Simulation summary

Formula, Space group, System, Functional, Remark, Result, measured
Nb10Mo, C2/m, at 6 GPa, DFT (r2SCAN), -, mean density of states in a window of roughly ±0.4 eV centred on E_F 1.215 states/eV per atom, -
Hf1 O4 Pt1, "I4_1md, no. 109", -, HSE06+D3, -, a 6.636 angstrom; lattice constant c 6.298 angstrom; ρ 10.48 g cm⁻³; mean nearest-neighbour distance 2.000 angstrom; closest interatomic contact involving platinum 1.980 angstrom, -
Mo1 Pt2 S6, "C2/m, no. 12", -, r2SCAN+rVV10, -, heat of formation -0.52 eV per atom, -
Ni1 Ti8 Zn3, "P4/mmm, no. 123", -, PET-OMat-S (machine-learned potential), -, lowest zone-center optical phonon frequency (negative if imaginary) 61.16 1/cm, -
Br4 Cl2 K2 Se1, "I4/m, no. 87", -, DFT (r2SCAN), -, electron effective mass m* 0.52 m_e, -
Mg5 Pd4 Pt1, "P4/mmm, no. 123", -, WC, doubtful: it includes the strain energy of another functional's geometry, heat of formation -0.75 eV per atom, -
Al2 S1 Se1 Te1, "P1, no. 1", "ordering with P1 symmetry, 52% of pairs unlike", r2SCAN50, -, median photon energy hν for optical transitions 8.847 eV, -
Ni1 Pb1 Y1, "P6_3/mmc, no. 194", -, r2SCAN+rVV10, -, mean density of states in a window of roughly ±0.2 eV centred on E_F 0.489 states/eV per atom, -
As1 B2 Sb1, "Cm, no. 8", "ordering with Cm symmetry, 50% of pairs unlike", DFT (r2SCAN), -, V/N 15.9 Å³ per atom, -
Bi2 Co1 In2 Ni1, "R3m, no. 160", -, MACE-MPA-0 (machine-learned potential), -, elastic stiffness coefficient c44 36.86 GPa; Poisson's ratio from the Hill-averaged bulk and shear moduli 0.306; v_L (polycrystal) 3.272 km/s; transverse elastic wave velocity in the polycrystal 1.728 km/s; Debye temperature from elastic constants 205.4 K, -
Ca2 Hf1 O6 Ti1, "P4/mcc, no. 124", -, hybrid DFT (HSE06), -, heat of formation -3.39 eV per atom, -
half-Heusler NiMnSb, "F-43m, no. 216", biaxially strained by +0.75% in the (001) plane, DFT (r2SCAN), -, net magnetization 1.34 μ_B/atom, "unstrained NiMnSb (C1b, F-43m): saturation moment per atom = 1.28 μB"
Ca1 Co2 Sn2, "I4/mmm, no. 139", -, DFT (PBEsol), -, mean density of states in a window of roughly ±0.2 eV centred on E_F 0.597 states/eV per atom; G_VRH 35.25 GPa; VRH Young's modulus 93.23 GPa; elastic stiffness coefficient c11 124.6 GPa; elastic stiffness coefficient c12 62.60 GPa; elastic stiffness coefficient c13 68.63 GPa, -
Cu1 In9 Ni5, "P31m, no. 157", -, AM05, doubtful: it includes the strain energy of another functional's geometry, heat of formation -0.10 eV per atom, -
CsY2F7, Cmmm, -, AK13, doubtful, hole conductivity effective mass (directional harmonic mean) 3.764 m_e, -
SrPtO3, P6322, -, DFT (PBEsol), -, incompressibility 98 GPa, -
Cu1 S2 Sc5 Se6, "R3m, no. 160", -, hybrid DFT (HSE06), -, computed E_g (direct) 1.938 eV, -
Hg1 Mg3 S3 Te1, "R3m, no. 160", -, DFT (LDA), doubtful: it includes the strain energy of another functional's geometry, heat of formation -1.14 eV per atom, -
cubic perovskite CdTiO3, -, -, MACE-MPA-0 (machine-learned potential), -, heat of formation -2.23 eV per atom, CdTiO3 (phase not stated): formation enthalpy = -1231 kJ/mol (298 K)
F5 Ge1 K2 Na1 O1, "I4mm, no. 107", -, DFT (PBEsol), -, heat of formation -2.57 eV per atom, -
stibivanite (Sb2VO5), C2/c, no spin, DFT (PBEsol), -, ΔE with respect to the FM-initialized state 127.4 meV per V atom, -
Al7 P1 Sb6, "I-4m2, no. 119", -, mBEEF, -, electron effective mass m* 0.29 m_e, -
Se5 Ti3, "C2/c, no. 15", +1.2% uniaxial deformation along [010], DFT (r2SCAN), -, a 12.21 angstrom; unit-cell edge length b 6.311 angstrom; lattice constant c 9.417 angstrom; ρ 5.314 g cm⁻³; mean nearest-neighbour distance 2.522 angstrom; minimum first-shell distance around Se 2.499 angstrom, -
Cd1 S4 Sn3, "Pm-3m, no. 221", biaxially strained by -1.6% in the (001) plane, MACE-MPA-0 (machine-learned potential), -, E_strain 4.682 meV atom⁻¹; mean biaxial stress (tension positive) -2.020 GPa, -
Ba2YAgO4, P4/mmm, -, PET-OMat-S (machine-learned potential), -, V/N 20.7 Å³ per atom, -
Rb2 S4 Sb1 Sc1, "P2/m, no. 10", -, hybrid DFT (HSE06), -, electron effective mass m* 0.40 m_e, -
Co1 Mg5 Pd4, "P4/mmm, no. 123", -, r2SCAN+SOC, -, mean density of states in a window of roughly ±0.2 eV centred on E_F 0.360 states/eV per atom, -
Bi1 Te4 Tl3, "I4/mmm, no. 139", -, PET-MAD-S 1.6 (machine-learned potential), without LO-TO splitting, top zone-centre optical mode 104 1/cm, -
Br1 Cs1 F2, "R-3m, no. 166", -, SOGGA, -, lowest zone-center optical phonon frequency (negative if imaginary) 47.63 1/cm, -
Bi1 Ga1 O6 S1, "P312, no. 149", -, MS2, -, electron effective mass m* 0.67 m_e, -
Al1 Hf1 Pt2, "Fm-3m, no. 225", -, hybrid DFT (HSE06), -, V/N 16.6 Å³ per atom, -
In1 K2 O4 Sc1, "P-6m2, no. 187", "under biaxial strain of +2% in the (0001) plane, other dimensions fixed", hybrid DFT (HSE06), "doubtful: the k-points may have missed a band edge, or a crossing of bands", electron effective mass m* 0.50 m_e, -